LC-ωPBE-D3(BJ)/SMD//B3LYP-D4 run on bond-cleaving attack of HF, accompanied by H3PO4, on the Si–N bond of the Si3N4 cluster model Si(NH2)2(OH)-NH2 in water, 1 M pre-complexed etchant, +3 explicit H2O, associative route (remark: this method missed its lab check) finished: Gibbs free energy of TS4 (Si–O bond formation) relative to the separated reactants at 25 °C = -61.8 kJ mol⁻¹, Gibbs energy change from the separated reactants to the fifth intermediate (adduct) at 25 °C = -107.6 kJ mol⁻¹, ΔG(isolated reactants → adduct IM6) at 25 °C = -144.6 kJ mol⁻¹, Gibbs free energy of TS6 (Si-N bond cleavage) relative to the separated reactants at 25 °C = -102.5 kJ mol⁻¹, Gibbs free energy change from the separated reactants to the product complex at 25 °C = -142.8 kJ mol⁻¹
DD-r2SCAN run on zinc-blende BN, Mn-for-B substitution, total magnetization (μB): 3 for q = +1, 4 for q = 0, metastable minimum for q = +1 (remark: the carrier changes its orbital on the way; such barriers missed their lab check, and real ones can be far lower) finished: E_b (Marcus), hole capture, q = 0 = 0.67 eV
r²SCAN run on gallium-doped Zn2SnO4 (P4122) (Ga on 3.12% of Zn sites, 7.7 × 10²⁰ Ga atoms per cm³), neutral dopant in a periodic supercell, site coordinated by 6 O, undoped r2SCAN lattice parameters, site symmetry 2, without SOC (remark: not checked against measurements; another form is close in energy, and other methods may prefer it) finished: scattering potential of the dopant for conduction electrons (product of cell volume and r.m.s. matrix element, wave vector change 0.63 Å⁻¹, 1.11 eV from the band edge) = 46 eV Å³
r²SCAN run on amorphous oxide with a metal composition of In:Ga:Zn = 3:1:1, O atom (bonded to 3 In and 1 Zn; 2.59 Å from the defect) at an O vacancy holding two H (charge 0; as two H on metals; the missing O was bonded to 4 In; nearest metals In at 2.1 Å, In at 2.2 Å, In at 2.4 Å, In at 2.6 Å and In at 3.8 Å) (remark: such values missed their lab check; a learned potential made the glass; the structure isn't a minimum in HSE06) finished: C_Q(¹⁷O) = 2.41 MHz, EFG asymmetry parameter η = 0.48
ωB97M-V/SMD//B3LYP-D4 run on third intermediate in the aqueous cleavage of the Si-N bond of Si(NHSiH3)(NH2)2-NHSiH3 (a cluster model of silicon nitride) by water, 3 further explicit waters, in pure water, associative path; at this point: adduct finished: Wiberg bond index of the Si–N bond to the leaving group = 0.71, IAO partial charge of the leaving nitrogen atom = -1.19 e
r2SCAN+rVV10 run on one cadmium atom on free-standing graphene with a six-atom hole (one ring) whose 6 rim atoms each carry one fluorine atom, where the adatom comes to rest (remark: this method missed its lab check) finished: distance from the sheet's mid-plane = 3.75 Å
harmonic transition-state theory on RPBE//rev-vdW-DF2 run on the reaction NH3* → NH2* + H* on Mo(110) precovered with 2.3 acac per nm², 1.75 nm² cell, acac: acetylacetonate (remark: the layer has a lower arrangement that the search missed) finished: log10 k_f(200 °C) in s⁻¹ = 4.8, log10 k_f(300 °C) in s⁻¹ = 6.2, log10 k_f(400 °C) in s⁻¹ = 7.2
r2SCAN+rVV10//rev-vdW-DF2 run on the reaction CH3NC(CH3)NCH2* → CH3NC(CH3)NCH* + H* on Cu(111) (remark: the same calculation in rev-vdW-DF2 missed its lab check) finished: forward barrier E_a,fwd, referenced to the adsorbed reactant = 1.11 eV, transition-state energy relative to the gas-phase reactant = -0.92 eV
PBEsol on HSE06 geometries run on wurtzite ZnO [P63mc], S on O's site next to a vacancy of Zn, charge +1, spin 1/2, about C1 symmetry, nucleus: Zn with 3 O at 1.95 to 1.96 Å and 1 S at 2.42 Å, 2.42 Å from the atom with the most spin finished: ⁶⁷Zn electric quadrupole coupling e²qQ/h = 23.2 MHz, site spin magnetisation (Voronoi-cell integration) = 0.015 electrons
r2SCAN+rVV10 run on Re_3 on W(110)-(2×1)-O (0.5 ML, threefold hollow sites), best structure found, including reacted configurations (remark: it reacts with the surface, and a lower structure may well be missing) finished: minimum intra-cluster Re-Re bond length = 2.58 Å, shortest bond length to surface O = 1.82 Å, overall charge state of the cluster from Bader charge analysis = 1.88 e, net Hirshfeld spin moment of the cluster = 0.0 μ_B, cluster–substrate binding energy excluding the relaxation of the detached cluster (positive = bound) = 14.65 eV
LAK on r2SCAN geometries run on amorphous oxide with a metal composition of In:Ga:Zn = 2:1:2, O atom (bonded to 3 In and 1 Ga; 3.62 Å from the defect) at an O vacancy (charge +2; the missing O was bonded to 2 In and 1 Ga; nearest metals Ga at 2.0 Å, In at 2.2 Å, In at 2.5 Å, Ga at 3.3 Å and Zn at 3.6 Å) (remark: such values missed their lab check; a learned potential made the glass; includes a lasting rearrangement of the glass) finished: C_Q(¹⁷O) = 2.37 MHz
DD-PBE0 on HSE06 geometries run on wurtzite AlN [P6_3mc, #186], defect pair of a B-for-Al substitution and a Zr-for-Al substitution, charge 0, spin 1/2, about C1 symmetry, nucleus: Al with 4 N at 1.89 to 1.91 Å, 5.31 Å from the atom with the most spin (remark: the sign means little, as η is near 1) finished: aluminum-27 nuclear quadrupole coupling eQV_zz/h = -1.31 MHz
r²SCAN run on c-Ge (Fd-3m) at a substitutional Cd doping level of 6.8×10²⁰ cm⁻³ (atomic fraction 1.56%), neutral dopants on a regular lattice, r2SCAN cell of the dopant-free crystal, SOC off, L valley used for the CBM (remark: the same calculation in HSE06 missed its lab check; the band edge that is followed isn't the host's outermost in this method) finished: calculated E_g(charged) − E_g(neutral) for the undoped host with as many holes in jellium = 0.015 eV
LAK on r2SCAN geometries run on cadmium-doped InSb (F-43m) with a dopant concentration of 9.0×10²⁰ atoms/cm³ (6.25% of the indium replaced), periodically repeated neutral impurity, at the pure host's r2SCAN+rVV10 lattice constants, SOC not included (remark: not checked against measurements) finished: calculated band gap of the pristine host = 0.347 eV
r2SCAN+rVV10//rev-vdW-DF2 run on Cu(P(CH3)3)(acac) adsorbed on Al-terminated θ-CuAl2(001) precovered with 5.5 CH3 per nm², 1.83 nm² cell, acac: acetylacetonate (remark: the same calculation in rev-vdW-DF2 missed its lab check on clean surfaces; the surface itself rearranges; the layer rearranges into a higher form than its reference, and a lower one may exist; it may split as it lands) finished: E_ad (negative = bound) = -3.32 eV
r2SCAN on r2SCAN+rVV10 geometries run on non-crystalline GeO2, reaction Ge-O + NH3 → Ge-NH2 + H-O of one molecule with one Ge-O bond, at one typical 1.76 Å bond, attacked Ge bonded to O at 1.76, 1.76, 1.76 and 1.77 Å, leaving O bonded to 2 Ge at 126° to the bond (remark: barely checked against measurements; a learned potential made the glass; probably about 0.2 eV too low, to judge by coupled cluster on molecules; the highest of 2 saddles; includes a lasting rearrangement of the glass; a higher saddle may lie on the way) finished: saddle-point energy (isolated molecule + pristine glass taken as zero) = 1.04 eV
PBEsol on HSE06 geometries run on cubic In2O3, defect pair of a Mg-for-In substitution and a N-for-O substitution, charge +1, spin 1/2, on the In site with 6 O at a mean 2.19 Å, about C1 symmetry, nucleus: In with 5 O at 2.12 to 2.24 Å and 1 N at 2.29 Å, 2.29 Å from the atom with the most spin (remark: the sign means little, as η is near 1) finished: C_Q(¹¹⁵In) = 104 MHz
r2SCAN-D4//ωB97X-D3(BJ) run on protonolysis intermediate (SiCl(NH2)3 + NH3 → Si(NH2)4 + HCl, gas phase), spin singlet, having only the reactant's H-N and the product's Si-N among the reacting bonds (remark: not checked against measurements) finished: relative enthalpy at 298 K (vs. separated reactants) = -2.8 kJ mol⁻¹
RPBE//rev-vdW-DF2 run on loss of one F atom from adsorbed CF3C(O)CC(CF3)O to the Rh(100) surface, leaving CF2C(O)CC(CF3)O* and F* finished: forward barrier E_a,fwd, referenced to the adsorbed reactant = 1.14 eV
DD-PBE0 on r2SCAN geometries run on Mo interstitial in a-TiSi2O6, defect charge +2, E_F at mid-gap, mean over cells (lowest-energy site in each) (remark: not checked against measurements; a learned potential made the glass) finished: solution energy relative to a free Mo atom = -4.82 eV
ωB97M-V/SMD//B3LYP-D4 run on SiH(OH)2-SiH3 silicon model cluster with its Si-Si bond oxidized by CH3C(O)OOH + HF in aqueous solution, nonconcerted oxidation, 3 additional explicit H₂O, 1 M preformed etchant complex (remark: this method missed its lab check) finished: in vacuo electronic energy contribution to the free energy of activation at 25 °C = 20.4 kJ mol⁻¹, continuum solvation component of the Gibbs free energy barrier at 25 °C = -1.7 kJ mol⁻¹, ΔZPE‡ at 25 °C = 2.9 kJ mol⁻¹, thermal enthalpy correction to ΔG‡ (excluding ZPE) at 25 °C = 1.5 kJ mol⁻¹, entropic component of the activation free energy (−TΔS, 25 °C) = 46.9 kJ mol⁻¹
r2SCAN ΔSCF on r2SCAN+rVV10 geometries run on hydroxylated (111) surface of MgO with a bridging OH coverage of 13.1 nm⁻², B atom (bonded to 3 Cl, and to O of the surface) of intact adsorbed BCl3, adsorbed at a surface density of 1.09 × 10¹⁴ per cm² (remark: not checked against measurements; a bond of the surface opens) finished: B 1s BE shift from B with 3 bonded Cl neighbors in BCl3 vapor = -4.60 eV, initial-state component of the B 1s binding energy shift with respect to B coordinated by 3 Cl atoms in gaseous BCl3 = -3.56 eV, final-state component ΔE_final of the B 1s shift from B bonded to 3 Cl in BCl3 gas = -1.04 eV
transition-state theory on HSE06-D3(BJ)//r2SCAN+rVV10 with a CCSD(T) cluster correction run on (101)-oriented alpha-cristobalite SiO2 with a silanol number of 4.9 OH/nm2 (all single silanols), reaction O-SiH2(OH)* + H2O → O-SiH(OH)2* + H2 (co-reactant's ligand exchange; following O-H* + SiH2(NEt2)2 → O-SiH2(NEt2)* + HNEt2 and then O-SiH2(NEt2)* + H2O → O-SiH2(OH)* + HNEt2; the grafted Si is bonded to one O of the surface), A_cell = 1.63 nm² (remark: r2SCAN+rVV10 missed its lab check on barriers; a higher saddle may lie on the way) finished: base-10 logarithm of the forward reaction rate constant (s⁻¹) from the adsorbed complex at 300 °C = -3.5, base-10 logarithm of the forward reaction rate constant (s⁻¹) from the adsorbed complex at 400 °C = -1.4
dielectric-dependent r2SCAN hybrid on r2SCAN geometries run on GaAs [F-43m, #216], Ga vacancy sitting at the As core of the perfect 60° dislocation, Burgers vector 1/2⟨110⟩, line along ⟨110⟩, glide plane (111), core structure: glide set, with a 5/7 ring and a single period, one defect per 16.0 Å of line (remark: the same calculation in r2SCAN missed its lab check in Si; includes the potential of a charged line, which depends on the cell) finished: defect–dislocation binding energy at midgap E_F, q = +1 at the core and q = -2 in the bulk, positive for attraction = 1.95 eV
HSE06 on r2SCAN+rVV10 geometries run on zinc blende AlN co-doped with 16.7% Mg and 16.7% Ge on the cation sites, 0 GPa, Al32Mg8Ge8N48 quasirandom supercell, single configuration (remark: not checked against measurements) finished: VBM relative to wurtzite, aligned at the anions = -0.38 eV, shift of the conduction band minimum from its wurtzite-phase value, referenced to the anions = -0.04 eV
r2SCAN+rVV10 run on one N atom on an unsupported h-BN monolayer with a 21.8° misorientation tilt boundary of five- and seven-membered rings bearing B–B bonds, through-sheet diffusion saddle point, relaxed defect differs above and below, one side chosen as upper (remark: bonds of the sheet break open; changing places with one of the sheet's atoms may be far easier) finished: net magnetic moment = 1 μ_B
rev-vdW-DF2 run on the reaction Al(CH3)I2* → Al(CH3)I* + I* on Al/Cu-terminated η2-CuAl(001) (axes b < c < a) (remark: this method missed its lab check; the saddle has no imaginary mode on a rigid slab) finished: forward barrier E_a,fwd, referenced to the adsorbed reactant = 0.36 eV, transition-state energy relative to the gas-phase reactant = -1.92 eV
r2SCAN on r2SCAN+rVV10 geometries run on 2H-MoTe2 (P63/mmc) with N on 6.25% of the Te sites (1.6×10²¹ cm⁻³), bulk layered crystal, periodic array of neutral dopants, at the undoped r2SCAN+rVV10 lattice, no spin-orbit coupling (remark: not checked against measurements) finished: energy of the lowest VBM-derived level in the doped crystal relative to the undoped VBM = -0.307 eV, share of the valence-band-edge spectral weight in the lowest split level = 63 %, change in energy with doping of the next-to-lowest level arising from valence band edge splitting = 1.235 eV, spectral weight in the next-to-lowest level arising from valence band edge splitting = 11 %, energy shift with doping of the third-lowest level split from the valence band edge = 1.577 eV, weight of the third-lowest level split from the VBM = 12 %
LAK on r2SCAN geometries run on amorphous gallium zinc oxide with an atomic Ga:Zn ratio of 1:1, O atom (bonded to 2 Ga and 1 Zn at 1.84 to 1.97 Å) (the lower in coupling of 2 such), defect-free quenched configuration #5 (remark: such values missed their lab check; a learned potential made the glass) finished: C_Q(¹⁷O) = 4.47 MHz
PBEsol on r2SCAN geometries run on Mo3Si [Pm-3n, #223], vacancy-mediated migration of Co, substituting for Mo, as a complex with a vacant Mo site (remark: the same calculation in r2SCAN missed its lab check; an upper bound) finished: activation energy of diffusion at a fixed vacancy concentration = 1.84 eV
transition-state theory on HSE06-D3(BJ)//r2SCAN+rVV10 run on GaP(110), otherwise clean, reaction Cl* + H* → HCl(g) (recombinative desorption) at two bonded surface atoms (Ga-Cl and P-H), A_cell = 1.25 nm² (remark: r2SCAN+rVV10 missed its lab check on barriers; the products lie above the transition state) finished: lg(k/s⁻¹) for passage through the transition state at 400 °C = 2.0, lg(k/s⁻¹) for passage through the transition state at 550 °C = 4.0, lg(k/s⁻¹) for passage through the transition state at 700 °C = 5.4
r2SCAN+rVV10 run on Ti(0001) whose terrace holds 3.4 F atoms per nm², etch step *TiF + *F → TiF2(g) (the Ti is an adatom, and takes F from the terrace), 1.19 nm² slab cell (remark: not checked against measurements; r2SCAN+rVV10's magnetism here may be an artefact) finished: energy of reaction to the adsorbed products, desorption energy not included = 0.25 eV, ΔE_reaction (product adsorbed, most stable form found) = 0.14 eV